* pristine Ir(111), band of the C-H stretch of CH3 bonded to N (the higher in wavenumber of 2 such; 2 modes per cell) at the reacting site after the step SiMe3* → SiMe2* + Me* (earlier: SiMe3(NMe2) dissociates at its bond to NMe2), cell area 1.0 nm²: r²SCAN+rVV10 (remark: not checked against measurements; the product may have lower forms) infrared intensity I⊥ (per cell, field perpendicular to the surface plane) 27 km/mol
* α-cristobalite SiO2(101) with 4.9 single silanols per nm², reaction O-Sb(OEt)2* + Se(SiMe3)2 → O-Sb(OEt)(Se(SiMe3))* + SiMe3(OEt) (ligand swap with a co-reactant; following O-H* + Sb(OEt)3 → O-Sb(OEt)2* + EtOH; the grafted Sb is bonded to one O of the surface), 1.63 nm² cell: rev-vdW-DF2//r²SCAN+rVV10 (remark: not checked against measurements) activation energy from the adsorbed state 0.91 eV, ETS − E(separated reactants) 0.21 eV, activation energy of the reverse reaction starting from the adsorbed products 0.75 eV